Computed values

crystal & system & method & remark & result \\
\hline
loss of one Cl atom from adsorbed NiCl$_2$ to the Ni/Si-terminated NiSi(111) surface, leaving NiCl* and Cl* & - & harmonic transition-state theory on RPBE//rev-vdW-DF2 & it probably has a faster way to split & log10(k$_1$/s⁻¹), forward step, T = 200 °C 10.7; log10(k$_1$/s⁻¹), forward step, T = 300 °C 11.0; log10(k$_1$/s⁻¹), forward step, T = 400 °C 11.2; log10(k$_{rev}$/s⁻¹) at 300 °C, per site at unit coverages 3.3; log10 of the reactive uptake coefficient per gas-surface collision at T = 300 °C 0.0 \\
reaction dmap* + HI* → Hdmap* + I* on Ni(111) & Hdmap: 1-dimethylamino-2-propanol, dmap: 1-dimethylamino-2-propoxide & harmonic transition-state theory on r²SCAN+rVV10//rev-vdW-DF2 & the same calculation in rev-vdW-DF2 missed its lab check on barriers; the path may rise further; only an estimate, as no saddle converged & lg(k$_f$/s⁻¹) at 200 °C, site-normalised, unit coverages 4.9; lg(k$_f$/s⁻¹) at 300 °C, site-normalised, unit coverages 6.3; lg(k$_f$/s⁻¹) at 400 °C, site-normalised, unit coverages 7.3; log10(k$_{rev}$/s⁻¹) at 300 °C, per site at unit coverages -2.2 \\
surface reaction RuH(PF$_2$)$_2$(PF$_3$)$_2$_ads → RuH(PF$_2$)$_2$(PF$_3$)_ads + PF$_3$_ads over Ru(0001) & - & harmonic transition-state theory on r²SCAN+rVV10//rev-vdW-DF2 & the same calculation in rev-vdW-DF2 missed its lab check on barriers; a bond is so stretched that an adsorbate may be little more than its pieces; the barrier may be far too high, as the path may not begin at the reactant's lowest pose; the path may not begin at the reactant's pose & log10(k$_1$/s⁻¹), forward step, T = 200 °C 7.0; log10(k$_1$/s⁻¹), forward step, T = 300 °C 7.9; log10(k$_1$/s⁻¹), forward step, T = 400 °C 8.6 \\
decomposition of adsorbed SiCl$_3$N(C(CH$_3$)(NCH$_3$))(CH$_3$) to adsorbed SiCl$_2$N(C(CH$_3$)(NCH$_3$))(CH$_3$) and an adsorbed chlorine atom on the silicon-terminated (111) surface of NiSi$_2$ & - & harmonic transition-state theory on rev-vdW-DF2 & this method missed its lab check on barriers; a lower, chelated state may have been missed; the saddle is mainly another motion than the bond's breaking & log10(k$_1$/s⁻¹), forward step, T = 200 °C 9.4; log10(k$_1$/s⁻¹), forward step, T = 300 °C 9.9; log10(k$_1$/s⁻¹), forward step, T = 400 °C 10.2 \\